DFT results

Cu$_{3}$InGa$_{2}$O$_{6}$ in C2/m / SCAN (remark: doubtful: it includes the strain energy of another functional's geometry) / alloy formation enthalpy from the R-3m parent compounds CuGaO$_{2}$ and CuInO$_{2}$ 17.62 meV per atom